Calculated properties

According to GGA-PBE, the Ga_Sn defect (4-fold site) in trigonal SnSi2CGe2 [P3m1, trigonal] (1 in 6) has a lattice constant a of 3.779 Å and a change in volume per atom of -1.818 %.
According to GGA-PBEsol, monoclinic Na2ZnHfO4 [C2/m, monoclinic] has a lattice constant a of 10.91 Å, a lattice constant b of 3.138 Å, a lattice constant c of 5.444 Å and a β of the conventional cell of 98.75 °.
According to HSE06@PBE, MgCd2ZnS2O2 [Amm2] has a calculated widest gap near the Fermi level of 2.225 eV and a calculated gap between filled and empty levels of 2.225 eV.
At the PET-MAD-S 1.6 (machine-learned potential) level, Pd2GeSi [P21] shows a volume of 15.2 Å³ per atom.
At the r²SCAN+rVV10 level, the P_S defect (2-fold site) in orthorhombic antimony trisulfide (Sb2S3) [Pnma, orthorhombic] (4.17% P) shows a net spin moment of the cell of 1 μB and a largest spin moment on one atom of 0.262 μB.
According to MACE-MPA-0 (machine-learned potential), Cs3BrI2 [Cmmm] has a shear modulus (Hill average) of 5.72 GPa and a Young's modulus (Hill average) of 14.49 GPa.
At the PET-MAD-S 1.6 (machine-learned potential) level, orthorhombic CuAl5 [Cmmm, orthorhombic] shows a shear modulus (Hill average) of 47.55 GPa and a Young's modulus (Hill average) of 122.8 GPa.
At the HSE06@PBE level, hexagonal ordered W0.25Mo0.75Se2 [P-6m2, hexagonal] shows a calculated widest gap near the Fermi level of 1.357 eV and a calculated gap between filled and empty levels of 1.357 eV.